With PBEsol, we obtain for Al4P2AsSb (Pm) a cell parameter a of 6.976 angstrom, a b of 4.024 angstrom, a lattice parameter c of 6.987 angstrom, a volumetric mass density of 3.291 g/cm^3, a mean distance to the closest neighbouring atom of 2.420 angstrom and an average bond length from Al to its 4 closest atoms of 2.470 angstrom. Calculations on a neutral iridium vacancy in IrLaSi3 (I4mm) (45-atom supercell) with r2SCAN yield an electronic DOS in a window of about ±0.4 eV centered on the Fermi energy of 0.308 states/eV per atom. With LDA, we obtain for a nanosheet of CdSiSeTe2 (R3m) (2-layer) (remark: doubtful) a WF of 4.80 eV. Calculations on NbFeBa2O6 (Amm2) with PBE (remark: not the ground state) yield an electronic DOS in a window of about ±0.4 eV centered on the Fermi energy of 0.197 states/eV per atom, a spin polarization around the Fermi energy of -43.08 % and a largest single-site spin moment (m_max) of 3.346 Bohr magnetons. With GLLB-SC, we obtain for a neutral indium-on-aluminum antisite defect in AlGa2InO6 (R3) (40-atom supercell) a calculated largest gap near EF of 4.795 eV and a calculated E_LUMO − E_HOMO of 4.795 eV. Calculations on a (001)-oriented B27 TiSi surface (5.0 Å thick layer) with PBEsol yield a surface formation energy of 2.63 J/m². Calculations on a neutral Si interstitial in Ge4Si (Imma) (30-atom cell) with PBEsol yield a largest host-atom relaxation distance of 1.496 angstrom. Calculations on a (001)-oriented ordered Hf0.2Ti0.8N surface (I4/m) (4.3 Å thick layer) with PBEsol (remark: doubtful: it includes the strain energy of another functional's geometry) yield a surface formation energy of 1.72 J/m². Calculations on the (100) surface of orthorhombic ZnSiN2 (Pna21) (13.1 Å film) with AM05 yield a calculated min. direct gap of 2.221 eV. With r2SCAN, we obtain for a (110)-oriented ordered Zr0.5Hf0.5N surface (P4/mmm) (6.8 Å thick layer) (remark: doubtful) an electronic DOS in a window of about ±0.2 eV centered on the Fermi energy of 0.346 states/eV per atom. With PBE, we obtain for SiC (Pm) an average bond length from C to its 4 closest atoms of 1.834 angstrom. Calculations on a (001)-oriented Ta3Ge2Si4 surface (C2) (6.7 Å thick layer) with r²SCAN+rVV10 yield an electronic DOS in a window of about ±0.2 eV centered on the Fermi energy of 0.748 states/eV per atom.